First-principles data

1. Hf2Ti2CN (space group #3), 2/2 SL: PBEsol heat of formation -0.99 eV atom⁻¹